Task: estimate the PBEsol result for a neutral O vacancy (next to 3 Al and 1 Li) in LiAl5O8 in P4332 (56-atom cell, from the pure elements).
Answer: ΔEf 6.68 eV